Calculated properties

1. amorphous In-Ga-Zn oxide (In:Ga:Zn = 5:1:6), In atom (bonded to 6 O; 3.28 Å from the defect) at an O vacancy with one H 2.7 Å away (charge -1; as H on metal; the missing O was bonded to 1 In, 1 Ga and 1 Zn; the metals nearest to the vacant site are Ga at 1.6 Å, Zn at 1.7 Å, In at 2.3 Å, Zn at 3.2 Å and Zn at 3.7 Å): HSE06 on r2SCAN geometries (remark: such values missed their lab check, which had only other elements; a learned potential made the glass; it may ionize in a larger cell; metals trap two of the electrons, and in HSE06 such forms are almost never as stable as charge +1) QCC C_Q for In-115 186 MHz